DFT (r2SCAN) gives the (001) surface of TiTa2Nb6 (C2/m) (20.1 Å film) a theoretical band gap of 0.00 eV.

LAK gives a Fe-for-Ge substitution (site 1 of 2) in YGe<sub>2</sub>NbO<sub>8</sub> (I-4m2, tetragonal) (1-in-6 replacement) (remark: doubtful) a total spin magnetic moment of the cell of 4 Bohr magnetons.

hybrid DFT (HSE06) gives a Pt-for-Ge substitution in L12 Ni<sub>3</sub>Ge (1-in-8 replacement) a substitution energy of 2.22 eV.

GW (G₀W₀@r2SCAN) gives magnesium selenate (I-4, tetragonal) a theoretical maximum bandgap in the neighbourhood of the Fermi energy of 8.200 eV and a theoretical energy gap between occupied and unoccupied states of 8.200 eV.

DFT (LDA) gives a (110) slab of TiMoGe<sub>4</sub> (film thickness ~8 Å, plane indexed on the ordered lattice) an average DOS within approximately ±0.2 eV of the Fermi level of 0.587 states/eV per atom.

DFT (r2SCAN) gives the (100) surface plane of iridium tetrafluoride (Fdd2, orthorhombic) (d<sub>slab</sub> = 9.4 Å) a valence band maximum below the vacuum level of 7.36 eV.

DFT (r2SCAN) gives a (110) slab of Ba<sub>2</sub>ZnIn (slab thickness of about 14 Å) an average DOS within approximately ±0.2 eV of the Fermi level of 0.840 states/eV per atom.

DFT-PBEsol predicts that a Ga-for-Ge substitution in MnCo<sub>2</sub>Ge (Fm-3m, cubic) (1-in-8 replacement) has an average DOS within approximately ±0.4 eV of the Fermi level of 0.416 states/eV per atom, a spin polarization around the Fermi energy of 67.37 %, a total spin magnetic moment of the cell of 39.01 Bohr magnetons and a largest local spin magnetic moment μ<sub>spin</sub> of 2.945 Bohr magnetons.

hybrid DFT (HSE06) predicts that the (10-10) surface plane of Ca<sub>2</sub>Cu<sub>3</sub>Zn (P6<sub>3</sub>/mmc, hexagonal) (d<sub>slab</sub> = 4.6 Å) has a theoretical band gap of 0.00 eV.

rVV10 predicts that ScAgZnAl (F-43m) has an average DOS within approximately ±0.2 eV of the Fermi level of 0.310 states/eV per atom and an average Fermi velocity of 7.784 10⁵ m/s.

PET-OMat-S (machine-learned potential) predicts that SrMg<sub>5</sub>In<sub>2</sub> (Immm, orthorhombic) (remark: doubtful: it relaxed to a cell whose proportions differ from the given one's by over 8%) has a wavenumber of the lowest-lying optical phonon at the Brillouin zone centre (negative if imaginary) of 55.57 1/cm.

MS0 predicts that a Hg-for-In substitution (site 1 of 7) in Ti<sub>5</sub>In<sub>11</sub> (P4mm, tetragonal) (1-in-22 replacement) (remark: doubtful: it includes the strain energy of another functional's geometry) has a substitution energy of 0.09 eV.